Simulation summary

compound & symmetry & system & functional & result \\
\hline
Mn$_{6}$Te$_{5}$S & R3 & uniaxial strain ε = +0.8% along [11$\bar{2}$0] & r²SCAN & largest atomic spin magnetic moment 4.398 μB; strain energy per atom 0.317 meV/atom; σ$_{uniaxial}$ (tensile > 0) 0.549 GPa \\
Co$_{2}$Li$_{2}$TeO$_{6}$ & C2/m & - & PBE+U & largest atomic spin magnetic moment 2.710 μB \\